Within r2SCAN+rVV10, Ag2MgSiTe4 (space group #82) (temperature: 600, phases: crystal) is found to have a volume of the crystal at 600 K, by ab initio dynamics of 31.16 Å³ per atom. Within r²SCAN, Cu4MgNb2Te8 (space group I-4m2) (temperature: 600, phases: crystal) is found to have a volume of the crystal at 600 K, by ab initio dynamics of 31.34 Å³ per atom.